Relaxed structures from a DFT study of V at the coincidence interface of Rh(111) with Al-terminated α-Al2O3(0001)

They can include metastable forms and reference structures, such as a clean host or a free molecule. Learned potentials proposed many of the starting structures, and made any amorphous part.

A periodic cell (Rh107V), relaxed in r2SCAN:
108
Lattice="11.4019 0 0 0 11.4019 0 0 0 11.4019" pbc="T T T"
Rh 3.804 0.001 0.001
V 7.602 -0.001 0.001
Rh 11.398 -0.001 0
Rh 1.9 1.899 0.001
Rh 5.725 1.876 -0.001
Rh 9.477 1.875 0
Rh 0.013 3.814 0
Rh 3.786 3.814 0
Rh 7.601 3.796 0
Rh 1.9 5.7 0
Rh 5.702 5.701 0
Rh 9.499 5.701 0
Rh 0.013 7.587 0.001
Rh 3.786 7.587 0
Rh 7.6 7.605 0
Rh 1.9 9.502 0
Rh 5.725 9.526 0
Rh 9.476 9.526 0.001
Rh 1.899 -0.001 1.899
Rh 5.725 0 1.876
Rh 9.477 0 1.876
Rh 3.806 1.898 1.898
Rh 7.601 1.876 1.876
Rh 11.396 1.899 1.899
Rh 1.9 3.798 1.904
Rh 5.702 3.795 1.899
Rh 9.499 3.795 1.899
Rh 3.802 5.7 1.903
Rh 7.601 5.701 1.899
Rh 11.399 5.701 1.904
Rh 1.9 7.603 1.904
Rh 5.702 7.606 1.899
Rh 9.5 7.607 1.899
Rh 3.805 9.503 1.899
Rh 7.601 9.525 1.876
Rh 11.396 9.503 1.899
Rh 0.013 0 3.814
Rh 3.787 0 3.814
Rh 7.601 0 3.797
Rh 1.9 1.903 3.799
Rh 5.702 1.898 3.795
Rh 9.499 1.898 3.795
Rh 3.803 3.797 3.798
Rh 7.6 3.814 3.815
Rh 11.398 3.798 3.798
Rh 1.9 5.701 3.802
Rh 5.697 5.701 3.798
Rh 9.504 5.7 3.799
Rh 3.803 7.603 3.798
Rh 7.601 7.587 3.815
Rh 11.399 7.604 3.798
Rh 1.9 9.498 3.799
Rh 5.702 9.502 3.795
Rh 9.499 9.503 3.795
Rh 1.9 0 5.701
Rh 5.702 0 5.701
Rh 9.5 0 5.701
Rh 3.801 1.903 5.701
Rh 7.601 1.898 5.701
Rh 11.399 1.903 5.701
Rh 1.9 3.802 5.701
Rh 5.697 3.798 5.701
Rh 9.504 3.799 5.701
Rh 0.001 5.701 5.701
Rh 3.799 5.701 5.701
Rh 7.601 5.7 5.701
Rh 1.9 7.6 5.701
Rh 5.697 7.603 5.701
Rh 9.504 7.603 5.701
Rh 3.802 9.498 5.701
Rh 7.6 9.502 5.701
Rh 11.4 9.498 5.701
Rh 0.013 0 7.588
Rh 3.787 -0.001 7.588
Rh 7.601 0 7.605
Rh 1.9 1.903 7.603
Rh 5.702 1.898 7.607
Rh 9.499 1.899 7.607
Rh 3.803 3.798 7.604
Rh 7.6 3.814 7.588
Rh 11.399 3.798 7.604
Rh 1.9 5.701 7.6
Rh 5.697 5.701 7.603
Rh 9.504 5.7 7.604
Rh 3.803 7.604 7.604
Rh 7.601 7.587 7.587
Rh 11.398 7.604 7.604
Rh 1.899 9.498 7.603
Rh 5.702 9.503 7.607
Rh 9.499 9.503 7.607
Rh 1.9 0 9.503
Rh 5.724 0 9.526
Rh 9.477 0 9.526
Rh 3.806 1.898 9.503
Rh 7.6 1.876 9.526
Rh 11.396 1.899 9.503
Rh 1.9 3.798 9.498
Rh 5.702 3.795 9.503
Rh 9.499 3.795 9.503
Rh 3.802 5.701 9.498
Rh 7.6 5.701 9.504
Rh 11.399 5.701 9.499
Rh 1.9 7.603 9.498
Rh 5.702 7.607 9.503
Rh 9.499 7.607 9.503
Rh 3.805 9.503 9.503
Rh 7.601 9.526 9.526
Rh 11.396 9.503 9.504

A periodic cell (Rh108V), relaxed in r2SCAN:
109
Lattice="11.4019 0 0 0 11.4019 0 0 0 11.4019" pbc="T T T"
Rh 0.025 0.012 0.025
Rh 3.775 0.012 0.022
V 1.894 1.539 1.913
Rh 7.599 1.914 1.898
Rh 4.093 1.965 1.897
Rh 11.102 1.968 1.896
Rh 5.747 3.88 1.899
Rh 9.452 3.882 1.898
Rh 1.899 3.952 1.899
Rh 3.816 5.717 1.897
Rh 7.6 5.716 1.899
Rh 11.384 5.717 1.9
Rh 1.899 7.613 1.898
Rh 5.725 7.579 1.898
Rh 9.476 7.58 1.899
Rh 3.929 9.423 1.898
Rh 11.271 9.426 1.9
Rh 7.6 9.502 1.899
Rh 1.902 10.822 1.894
Rh 5.728 11.382 1.898
Rh 9.471 11.382 1.898
Rh 0.023 0.014 3.774
Rh 3.775 0.013 3.774
Rh 7.6 0.001 3.808
Rh 5.734 1.91 3.845
Rh 9.466 1.91 3.846
Rh 3.812 3.818 3.812
Rh 7.6 3.817 3.811
Rh 11.388 3.815 3.812
Rh 1.899 5.717 3.816
Rh 5.71 5.716 3.813
Rh 9.49 5.716 3.815
Rh 3.811 7.595 3.811
Rh 7.6 7.608 3.802
Rh 11.389 7.596 3.81
Rh 5.711 9.502 3.811
Rh 9.489 9.503 3.812
Rh 1.899 9.426 3.927
Rh 1.9 1.969 4.101
Rh 3.848 1.909 5.736
Rh 7.6 1.905 5.709
Rh 11.351 1.911 5.736
Rh 5.71 3.816 5.71
Rh 9.489 3.817 5.71
Rh 1.899 3.883 5.749
Rh 3.813 5.716 5.711
Rh 7.6 5.713 5.708
Rh 11.386 5.717 5.711
Rh 1.898 7.58 5.724
Rh 5.706 7.611 5.705
Rh 9.494 7.611 5.705
Rh 3.811 9.502 5.711
Rh 7.6 9.508 5.698
Rh 11.388 9.503 5.71
Rh 1.899 11.381 5.728
Rh 5.704 11.4 5.703
Rh 9.496 11.399 5.704
Rh 3.808 0.001 7.6
Rh 7.6 0.003 7.599
Rh 11.392 0.001 7.6
Rh 1.899 1.913 7.6
Rh 5.709 1.905 7.6
Rh 9.491 1.904 7.601
Rh 3.812 3.816 7.6
Rh 7.6 3.805 7.6
Rh 11.388 3.817 7.6
Rh 1.9 5.716 7.601
Rh 5.709 5.713 7.6
Rh 9.491 5.713 7.599
Rh 3.802 7.607 7.6
Rh 7.6 7.618 7.599
Rh 11.397 7.609 7.6
Rh 1.899 9.503 7.6
Rh 5.699 9.508 7.599
Rh 9.501 9.508 7.599
Rh 3.845 1.909 9.466
Rh 7.6 1.905 9.489
Rh 11.355 1.911 9.466
Rh 5.71 3.816 9.489
Rh 9.49 3.816 9.489
Rh 1.898 3.879 9.454
Rh 3.814 5.716 9.489
Rh 7.6 5.713 9.491
Rh 11.387 5.717 9.489
Rh 1.899 7.579 9.476
Rh 5.707 7.61 9.493
Rh 9.494 7.612 9.494
Rh 3.814 9.502 9.487
Rh 7.6 9.508 9.501
Rh 11.388 9.502 9.488
Rh 1.899 11.383 9.472
Rh 5.704 11.399 9.495
Rh 9.496 11.399 9.496
Rh 1.899 1.964 11.112
Rh 1.9 9.425 11.268
Rh 7.599 0 11.39
Rh 5.734 1.91 11.352
Rh 9.464 1.91 11.352
Rh 3.813 3.818 11.387
Rh 7.599 3.817 11.388
Rh 11.386 3.817 11.386
Rh 1.9 5.717 11.384
Rh 5.71 5.716 11.385
Rh 9.49 5.717 11.386
Rh 3.811 7.596 11.389
Rh 7.6 7.608 11.398
Rh 11.389 7.595 11.389
Rh 5.711 9.502 11.387
Rh 9.489 9.503 11.388

A periodic cell (Al32O48Rh83V, net moment 2.7 μB), relaxed in r2SCAN with the first 28 atoms held:
164
Lattice="8.0621 4.6547 0 -8.0621 4.6547 0 0 0 24.9" pbc="T T T"
O 1.308 0.843 20.363
O 2.65 3.04 20.363
O 0.077 3.103 20.363
O -2.723 3.17 20.363
O 5.339 3.17 20.363
O -3.954 5.43 20.363
O -1.381 5.367 20.363
O 4.108 5.43 20.363
O 6.681 5.367 20.363
O 1.308 5.498 20.363
O 2.65 7.694 20.363
O 0.077 7.758 20.363
Al -1.342 2.329 20.955
Al -5.374 4.656 20.955
Al 2.689 4.656 20.955
Al -1.342 6.983 20.955
Rh 0.012 1.549 23.277
Rh 2.687 1.564 23.277
Rh -4.019 3.876 23.277
Rh -1.344 3.892 23.277
Rh 1.336 3.872 23.277
Rh 4.043 3.876 23.277
Rh 6.718 3.892 23.277
Rh -2.695 6.2 23.277
Rh 0.012 6.203 23.277
Rh 2.687 6.219 23.277
Rh 5.367 6.2 23.277
Rh 1.336 8.527 23.277
Rh -1.344 0.788 0.545
Rh -5.374 3.116 0.539
Rh -2.677 3.096 0.539
Rh -0.01 3.098 0.543
Rh 2.687 3.115 0.544
Rh -6.708 5.425 0.544
Rh -4.041 5.426 0.544
Rh -1.343 5.443 0.54
Rh 1.353 5.424 0.545
Rh 4.019 5.425 0.539
Rh -2.677 7.751 0.54
Rh -0.011 7.753 0.54
Rh 0 0.001 2.711
Rh -4.031 2.328 2.712
Rh -1.344 2.327 2.729
Rh 1.343 2.328 2.718
Rh 4.031 2.327 2.711
Rh -5.373 4.655 2.729
Rh -2.685 4.654 2.712
Rh 0.001 4.655 2.711
Rh 2.687 4.656 2.729
Rh 5.372 4.654 2.712
Rh -1.344 6.983 2.732
Rh 1.343 6.985 2.712
Rh -2.684 1.555 4.925
Rh 0.003 1.553 4.93
Rh 2.684 1.554 4.93
Rh -4.035 3.881 4.924
Rh -1.352 3.884 4.909
Rh 1.343 3.876 4.931
Rh 4.039 3.883 4.909
Rh 6.721 3.881 4.925
Rh -2.691 6.209 4.925
Rh -0.001 6.202 4.925
Rh 2.687 6.202 4.924
Rh 1.343 8.525 4.909
Rh -1.344 0.777 7.125
Rh 1.343 0.794 7.143
Rh -5.374 3.107 7.129
Rh -2.685 3.101 7.129
Rh 0.015 3.096 7.143
Rh 2.673 3.094 7.143
Rh 5.372 3.101 7.13
Rh -4.032 5.43 7.125
Rh -1.34 5.43 7.13
Rh 1.345 5.431 7.126
Rh 4.027 5.43 7.129
Rh -0.001 7.762 7.13
Rh 0.017 0.035 9.316
Rh -4.031 2.327 9.321
Rh -1.3 2.328 9.296
V 1.343 2.326 9.345
Rh 3.992 2.324 9.316
Rh 0.021 4.623 9.316
Rh 2.663 4.618 9.296
Rh -5.397 4.694 9.295
Rh -2.687 4.653 9.289
Rh 5.373 4.654 9.288
Rh -1.345 6.983 9.301
Rh 1.343 6.983 9.289
Rh 2.615 1.509 11.446
Rh -0.002 1.633 11.446
Rh 1.413 3.838 11.446
Rh -6.649 3.84 11.483
Rh -1.415 3.835 11.483
Rh 6.638 3.836 11.48
Rh -4.027 3.956 11.476
Rh 4.026 3.959 11.483
Rh -2.614 6.159 11.48
Rh 2.615 6.172 11.476
Rh 5.437 6.161 11.475
Rh 0.001 6.294 11.479
Al 0.002 0.003 13.421
Al -4.031 2.328 13.424
Al 4.029 2.328 13.42
Al 0.002 4.653 13.42
O 2.57 1.527 13.82
O 0.037 1.667 13.82
O -1.461 3.85 13.813
O 1.425 3.79 13.82
O 6.602 3.851 13.811
O -3.999 3.997 13.812
O 4.064 3.996 13.814
O -2.604 6.12 13.812
O 5.461 6.12 13.812
O 2.569 6.176 13.812
O 0.034 6.322 13.811
O 1.429 8.447 13.814
Al -1.341 2.327 14.791
Al -5.375 4.658 14.791
Al 2.685 4.654 14.791
Al -1.343 6.982 14.789
Al -2.687 4.655 15.049
Al 5.375 4.656 15.05
Al 1.345 6.983 15.05
Al 1.344 2.328 15.051
O -1.338 0.873 15.978
O -2.606 3.05 15.976
O -0.088 3.06 15.981
O -5.368 3.201 15.976
O 2.694 3.202 15.982
O -6.635 5.377 15.981
O -4.117 5.387 15.979
O 1.425 5.379 15.979
O 3.944 5.388 15.976
O -1.337 5.528 15.976
O -2.605 7.705 15.976
O -0.087 7.715 15.976
Al 0.001 0.001 16.915
Al -4.03 2.328 16.915
Al 4.032 2.328 16.915
Al 0.001 4.656 16.915
Al -1.342 2.329 17.394
Al -5.374 4.656 17.394
Al 2.688 4.655 17.394
Al -1.343 6.983 17.394
O 0.02 1.445 18.186
O 2.772 1.623 18.187
O -4.011 3.773 18.185
O 4.052 3.773 18.186
O 1.242 3.917 18.186
O 6.802 3.95 18.185
O -1.26 3.951 18.186
O 0.02 6.101 18.185
O -2.788 6.244 18.185
O 5.273 6.244 18.185
O 2.771 6.277 18.186
O 1.242 8.571 18.186
Al 1.345 2.329 19.243
Al -2.686 4.655 19.242
Al 5.376 4.656 19.242
Al 1.345 6.983 19.242
Al 0.001 0.001 19.494
Al -4.03 2.328 19.494
Al 4.032 2.328 19.494
Al 0.001 4.656 19.494

A periodic cell (Al32O48Rh83V, net moment 2.5 μB), relaxed in r2SCAN with the first 28 atoms held:
164
Lattice="8.0621 4.6547 0 -8.0621 4.6547 0 0 0 24.9" pbc="T T T"
O 1.308 0.843 20.363
O 2.65 3.04 20.363
O 0.077 3.103 20.363
O -2.723 3.17 20.363
O 5.339 3.17 20.363
O -3.954 5.43 20.363
O -1.381 5.367 20.363
O 4.108 5.43 20.363
O 6.681 5.367 20.363
O 1.308 5.498 20.363
O 2.65 7.694 20.363
O 0.077 7.758 20.363
Al -1.342 2.329 20.955
Al -5.374 4.656 20.955
Al 2.689 4.656 20.955
Al -1.342 6.983 20.955
Rh 0.012 1.549 23.277
Rh 2.687 1.564 23.277
Rh -4.019 3.876 23.277
Rh -1.344 3.892 23.277
Rh 1.336 3.872 23.277
Rh 4.043 3.876 23.277
Rh 6.718 3.892 23.277
Rh -2.695 6.2 23.277
Rh 0.012 6.203 23.277
Rh 2.687 6.219 23.277
Rh 5.367 6.2 23.277
Rh 1.336 8.527 23.277
Rh -1.343 0.79 0.543
Rh -5.374 3.116 0.54
Rh -2.677 3.095 0.543
Rh -0.013 3.098 0.543
Rh 2.688 3.117 0.539
Rh -6.708 5.422 0.545
Rh -4.043 5.426 0.539
Rh -1.343 5.444 0.545
Rh 1.354 5.423 0.539
Rh 4.019 5.425 0.544
Rh -2.677 7.75 0.539
Rh -0.012 7.753 0.539
Rh 0 0.001 2.711
Rh -4.031 2.327 2.711
Rh -1.344 2.328 2.738
Rh 1.344 2.327 2.708
Rh 4.031 2.328 2.712
Rh -5.373 4.654 2.733
Rh -2.687 4.656 2.708
Rh -0.001 4.655 2.711
Rh 2.686 4.654 2.733
Rh 5.374 4.655 2.708
Rh -1.344 6.984 2.733
Rh 1.343 6.982 2.709
Rh -2.685 1.553 4.929
Rh -0.002 1.553 4.929
Rh 2.683 1.555 4.923
Rh -6.722 3.881 4.924
Rh -4.038 3.883 4.91
Rh -1.345 3.876 4.929
Rh 1.35 3.883 4.911
Rh 4.035 3.881 4.923
Rh -2.688 6.202 4.924
Rh 0.001 6.202 4.923
Rh 2.689 6.209 4.923
Rh -1.344 8.526 4.91
Rh -1.342 0.794 7.14
Rh -5.371 3.103 7.129
Rh -2.673 3.093 7.14
Rh -0.017 3.096 7.139
Rh 2.686 3.102 7.13
Rh 5.374 3.105 7.129
Rh -6.717 5.43 7.125
Rh -4.03 5.43 7.129
Rh -1.344 5.432 7.124
Rh 1.341 5.428 7.13
Rh 4.03 5.43 7.124
Rh -0.001 7.761 7.129
Rh -0.018 0.035 9.315
Rh -3.992 2.325 9.315
Rh 1.299 2.324 9.282
Rh 4.03 2.328 9.322
Rh -2.665 4.617 9.282
Rh -0.024 4.623 9.315
Rh -5.375 4.655 9.301
Rh 2.686 4.654 9.301
Rh 5.396 4.693 9.283
Rh -1.345 6.983 9.301
Rh 1.343 6.981 9.287
V -1.345 2.328 9.355
Rh 0.002 1.63 11.442
Rh -1.417 3.843 11.442
Rh 5.439 6.163 11.442
Rh 1.407 3.833 11.483
Rh 6.644 3.844 11.483
Rh -4.027 3.958 11.483
Rh 4.026 3.957 11.476
Rh -5.443 6.164 11.476
Rh -2.621 6.169 11.476
Rh 2.608 6.162 11.479
Rh -0.002 6.294 11.479
Rh 1.418 8.488 11.479
Al -0.001 0.005 13.42
Al -4.027 2.327 13.421
Al 4.031 2.328 13.424
Al -0.003 4.652 13.42
O 2.568 1.522 13.811
O 0.031 1.668 13.823
O -1.459 3.848 13.822
O 1.428 3.792 13.812
O 6.601 3.85 13.812
O -3.998 3.996 13.812
O 4.065 3.997 13.812
O -2.602 6.118 13.812
O 5.46 6.122 13.822
O 2.572 6.178 13.811
O 0.033 6.321 13.811
O 1.426 8.448 13.812
Al -1.343 2.328 14.796
Al -5.374 4.655 14.79
Al 2.687 4.655 14.79
Al -1.343 6.983 14.79
Al 1.341 2.327 15.05
Al -2.685 4.654 15.05
Al 5.375 4.658 15.05
Al 1.344 6.983 15.048
O -1.338 0.873 15.983
O -2.606 3.051 15.983
O -0.086 3.06 15.983
O -5.368 3.2 15.976
O 2.694 3.2 15.976
O -6.635 5.376 15.979
O -4.117 5.388 15.976
O 1.425 5.378 15.976
O 3.943 5.387 15.979
O -1.337 5.53 15.979
O -2.606 7.705 15.976
O -0.086 7.716 15.976
Al 0.001 0 16.915
Al -4.031 2.328 16.916
Al 4.032 2.328 16.914
Al 0.001 4.656 16.915
Al -1.343 2.328 17.396
Al -5.374 4.656 17.393
Al 2.689 4.656 17.393
Al -1.343 6.982 17.393
O 0.02 1.445 18.187
O 2.771 1.623 18.185
O -4.012 3.773 18.186
O 4.051 3.773 18.185
O 1.243 3.917 18.186
O 6.802 3.949 18.186
O -1.26 3.95 18.188
O 0.021 6.101 18.185
O -2.789 6.244 18.185
O 5.273 6.244 18.187
O 2.771 6.277 18.185
O 1.242 8.571 18.185
Al 1.345 2.329 19.242
Al -2.687 4.656 19.242
Al 5.376 4.655 19.242
Al 1.345 6.983 19.242
Al 0.001 0.001 19.494
Al -4.03 2.328 19.494
Al 4.032 2.328 19.494
Al 0.001 4.656 19.494

A periodic cell (Al32O48Rh83V, net moment 2.7 μB), relaxed in r2SCAN with the first 28 atoms held:
164
Lattice="8.0621 4.6547 0 -8.0621 4.6547 0 0 0 24.9" pbc="T T T"
O 1.308 0.843 20.363
O 2.65 3.04 20.363
O 0.077 3.103 20.363
O -2.723 3.17 20.363
O 5.339 3.17 20.363
O -3.954 5.43 20.363
O -1.381 5.367 20.363
O 4.108 5.43 20.363
O 6.681 5.367 20.363
O 1.308 5.498 20.363
O 2.65 7.694 20.363
O 0.077 7.758 20.363
Al -1.342 2.329 20.955
Al -5.374 4.656 20.955
Al 2.689 4.656 20.955
Al -1.342 6.983 20.955
Rh 0.012 1.549 23.277
Rh 2.687 1.564 23.277
Rh -4.019 3.876 23.277
Rh -1.344 3.892 23.277
Rh 1.336 3.872 23.277
Rh 4.043 3.876 23.277
Rh 6.718 3.892 23.277
Rh -2.695 6.2 23.277
Rh 0.012 6.203 23.277
Rh 2.687 6.219 23.277
Rh 5.367 6.2 23.277
Rh 1.336 8.527 23.277
Rh -1.341 0.788 0.543
Rh -5.373 3.115 0.544
Rh -2.678 3.095 0.539
Rh -0.012 3.1 0.544
Rh 2.69 3.116 0.54
Rh -6.71 5.422 0.543
Rh -4.043 5.426 0.538
Rh -1.342 5.443 0.539
Rh 1.353 5.422 0.54
Rh 4.019 5.427 0.539
Rh -2.679 7.75 0.545
Rh -0.012 7.755 0.543
Rh 0 0 2.719
Rh -4.03 2.327 2.714
Rh -1.343 2.328 2.728
Rh 1.343 2.328 2.707
Rh 4.029 2.327 2.714
Rh -5.374 4.654 2.728
Rh -2.688 4.655 2.709
Rh 0 4.657 2.714
Rh 2.688 4.655 2.732
Rh 5.374 4.655 2.707
Rh -1.344 6.983 2.728
Rh 1.344 6.983 2.707
Rh 0 1.549 4.927
Rh -2.696 1.557 4.909
Rh 2.695 1.556 4.908
Rh -6.721 3.88 4.928
Rh -4.034 3.882 4.923
Rh -1.345 3.875 4.923
Rh 1.345 3.875 4.924
Rh 4.035 3.882 4.924
Rh 6.72 3.881 4.927
Rh -2.683 6.208 4.924
Rh 0 6.197 4.908
Rh 2.682 6.208 4.924
Rh -1.326 0.768 7.138
Rh 1.328 0.766 7.138
Rh -5.373 3.104 7.123
Rh -2.684 3.101 7.131
Rh -0.001 3.105 7.122
Rh 2.685 3.102 7.131
Rh 5.375 3.102 7.123
Rh -4.036 5.429 7.13
Rh -1.342 5.435 7.13
Rh 1.344 5.434 7.132
Rh 4.033 5.429 7.131
Rh -0.001 7.777 7.137
Rh -4.031 2.327 9.32
Rh -1.323 2.292 9.294
Rh 1.32 2.293 9.282
Rh 4.03 2.327 9.32
Rh -5.417 4.653 9.295
Rh -2.688 4.655 9.289
Rh 0 4.656 9.32
Rh 2.687 4.655 9.302
Rh 5.414 4.653 9.282
Rh -1.324 7.019 9.295
Rh 1.325 7.017 9.282
V -0.001 0 9.359
Rh 2.613 1.51 11.485
Rh -0.001 1.622 11.452
Rh -1.419 3.84 11.473
Rh 1.414 3.837 11.474
Rh 6.655 3.844 11.451
Rh -4.029 3.959 11.473
Rh 4.03 3.96 11.474
Rh -2.621 6.162 11.472
Rh 2.613 6.164 11.474
Rh 5.444 6.163 11.486
Rh -0.001 6.288 11.486
Rh 1.403 8.496 11.451
Al 0.001 0.001 13.431
Al -4.033 2.329 13.421
Al 4.034 2.329 13.421
Al 0 4.652 13.421
O 2.571 1.523 13.812
O 0.035 1.665 13.824
O -1.461 3.848 13.813
O 1.428 3.79 13.814
O 6.604 3.853 13.823
O -3.999 3.997 13.813
O 4.066 3.997 13.813
O -2.601 6.12 13.813
O 5.458 6.121 13.812
O 2.568 6.178 13.813
O 0.033 6.322 13.812
O 1.424 8.447 13.824
Al -1.343 2.327 14.792
Al -5.375 4.655 14.792
Al 2.688 4.655 14.79
Al -1.343 6.983 14.792
Al -2.687 4.655 15.048
Al 1.343 2.327 15.051
Al 5.376 4.655 15.051
Al 1.344 6.984 15.051
O -1.339 0.875 15.982
O -2.606 3.05 15.977
O -0.087 3.061 15.98
O -5.367 3.201 15.98
O 2.694 3.201 15.977
O -6.635 5.378 15.982
O -4.117 5.388 15.977
O 1.426 5.377 15.977
O 3.944 5.388 15.977
O -1.337 5.528 15.977
O -2.606 7.704 15.979
O -0.087 7.713 15.982
Al 0.001 0.001 16.916
Al -4.03 2.328 16.915
Al 4.032 2.328 16.915
Al 0.001 4.656 16.915
Al -1.343 2.328 17.395
Al -5.374 4.655 17.395
Al 2.688 4.655 17.394
Al -1.343 6.983 17.394
O 0.02 1.446 18.187
O 2.772 1.623 18.186
O -4.011 3.773 18.186
O 4.051 3.773 18.186
O -1.26 3.95 18.186
O 1.243 3.917 18.186
O 6.802 3.95 18.187
O 0.02 6.1 18.186
O -2.789 6.244 18.186
O 5.273 6.244 18.186
O 2.771 6.277 18.186
O 1.242 8.571 18.187
Al 1.345 2.328 19.242
Al -2.686 4.656 19.243
Al 5.376 4.656 19.242
Al 1.345 6.983 19.242
Al 0.001 0.001 19.494
Al -4.03 2.328 19.494
Al 4.032 2.328 19.494
Al 0.001 4.656 19.494

A periodic cell (Al32O48Rh83V, net moment 2.8 μB), relaxed in r2SCAN with the first 28 atoms held:
164
Lattice="8.0621 4.6547 0 -8.0621 4.6547 0 0 0 24.9" pbc="T T T"
O 1.308 0.843 20.363
O 2.65 3.04 20.363
O 0.077 3.103 20.363
O -2.723 3.17 20.363
O 5.339 3.17 20.363
O -3.954 5.43 20.363
O -1.381 5.367 20.363
O 4.108 5.43 20.363
O 6.681 5.367 20.363
O 1.308 5.498 20.363
O 2.65 7.694 20.363
O 0.077 7.758 20.363
Al -1.342 2.329 20.955
Al -5.374 4.656 20.955
Al 2.689 4.656 20.955
Al -1.342 6.983 20.955
Rh 0.012 1.549 23.277
Rh 2.687 1.564 23.277
Rh -4.019 3.876 23.277
Rh -1.344 3.892 23.277
Rh 1.336 3.872 23.277
Rh 4.043 3.876 23.277
Rh 6.718 3.892 23.277
Rh -2.695 6.2 23.277
Rh 0.012 6.203 23.277
Rh 2.687 6.219 23.277
Rh 5.367 6.2 23.277
Rh 1.336 8.527 23.277
Rh -1.339 0.787 0.544
Rh -5.369 3.114 0.543
Rh -2.675 3.095 0.544
Rh -0.009 3.097 0.543
Rh 2.692 3.116 0.544
Rh -6.706 5.422 0.544
Rh -4.038 5.425 0.544
Rh -1.34 5.442 0.544
Rh 1.358 5.422 0.544
Rh 4.023 5.425 0.545
Rh -2.674 7.751 0.543
Rh -0.008 7.753 0.544
Rh -4.024 2.326 2.719
Rh -1.338 2.326 2.736
Rh 1.349 2.325 2.713
Rh -8.053 4.652 2.722
Rh -5.367 4.653 2.734
Rh -2.681 4.658 2.72
Rh 0.005 4.653 2.716
Rh 2.69 4.651 2.74
Rh 5.381 4.654 2.716
Rh -4.025 6.982 2.716
Rh -1.336 6.982 2.733
Rh 1.351 6.98 2.713
Rh -2.679 1.55 4.935
Rh 0.007 1.549 4.926
Rh -6.712 3.878 4.924
Rh -4.021 3.874 4.928
Rh -1.336 3.875 4.928
Rh 1.355 3.878 4.924
Rh 4.041 3.878 4.928
Rh -5.367 6.204 4.928
Rh -2.679 6.2 4.923
Rh 0.009 6.204 4.928
Rh 2.697 6.205 4.928
Rh -1.336 8.533 4.927
Rh -1.334 0.774 7.133
Rh -5.372 3.106 7.107
Rh -2.675 3.096 7.141
Rh 0.023 3.106 7.104
Rh 2.707 3.103 7.134
Rh -6.709 5.432 7.134
Rh -4.022 5.422 7.133
Rh -1.33 5.421 7.134
Rh 1.36 5.43 7.133
Rh 4.045 5.429 7.141
Rh -2.674 7.738 7.103
Rh 0.004 7.756 7.134
Rh 1.351 2.328 9.295
Rh -8.044 4.648 9.32
Rh -5.363 4.646 9.305
Rh 0.014 4.643 9.326
Rh 2.694 4.65 9.309
Rh -2.676 4.656 9.297
Rh 5.39 4.683 9.345
Rh -4.011 6.981 9.325
Rh -1.338 6.981 9.308
Rh 1.361 6.982 9.29
Rh -3.99 2.308 9.395
Rh -1.357 2.307 9.358
V -2.544 1.469 11.443
Rh -0.019 1.63 11.497
Rh -6.636 3.833 11.481
Rh -1.435 3.812 11.497
Rh 1.428 3.827 11.48
Rh -4.009 3.92 11.502
Rh 6.64 3.864 11.496
Rh 4.049 3.997 11.494
Rh -5.426 6.156 11.49
Rh -2.6 6.162 11.481
Rh 2.664 6.174 11.501
Rh 0.023 6.28 11.488
Al 4.033 2.329 13.406
Al -8.048 4.647 13.414
Al 0.011 4.662 13.406
Al -4.073 2.356 13.484
O 5.473 6.143 13.636
O 2.572 1.533 13.828
O 0.036 1.664 13.809
O 1.424 3.791 13.831
O -1.457 3.863 13.804
O 6.604 3.858 13.819
O -3.998 4.022 13.83
O 4.066 4 13.813
O -2.603 6.128 13.825
O 2.551 6.169 13.833
O 0.033 6.325 13.826
O 1.435 8.445 13.835
Al -1.351 2.329 14.757
Al 2.684 4.649 14.799
Al -5.379 4.67 14.806
Al -1.343 6.983 14.795
Al 5.373 4.639 15.04
Al 1.339 2.333 15.054
Al -2.687 4.668 15.051
Al 1.337 6.983 15.065
O -1.351 0.877 15.942
O -2.621 3.037 15.937
O 3.958 5.403 15.947
O -0.101 3.058 15.974
O -5.37 3.203 15.983
O 2.693 3.207 15.988
O -6.642 5.384 15.984
O -4.12 5.39 15.992
O 1.429 5.377 15.994
O -1.339 5.529 15.984
O -2.608 7.705 15.98
O -0.092 7.716 15.986
Al -0.006 0.004 16.913
Al -4.032 2.328 16.916
Al 4.031 2.331 16.921
Al -0.004 4.654 16.918
Al -1.343 2.331 17.382
Al -5.374 4.657 17.404
Al 2.678 4.652 17.403
Al -1.343 6.983 17.4
O 0.014 1.445 18.177
O 2.769 1.625 18.19
O -4.008 3.771 18.183
O 4.05 3.778 18.183
O -1.267 3.949 18.179
O 1.235 3.913 18.188
O 6.799 3.955 18.181
O 0.019 6.099 18.188
O -2.79 6.247 18.189
O 5.275 6.245 18.175
O 2.773 6.276 18.183
O 1.24 8.572 18.186
Al 1.343 2.328 19.247
Al -2.687 4.656 19.246
Al 5.376 4.657 19.245
Al 1.344 6.984 19.246
Al 0.001 0.001 19.495
Al -4.029 2.329 19.496
Al 4.032 2.329 19.499
Al 0 4.656 19.497
